Q: What does PBEsol give for the (11-20) surface of CaZrP2 (R3m) (5.7 Å film) (remark: doubtful: the gap is so narrow that the bands may be crossed or inverted)?
A: The calculated energy gap is 0.06 eV.

Q: What does r2SCAN give for KCrSeTe (R3m)?
A: The volume per atom is 26.5 Å3/atom.